First-principles data

## Nb3B4 in Immm
r2SCAN results
min. optical phonon freq. at Γ (imag. as negative): 197.5 cm^-1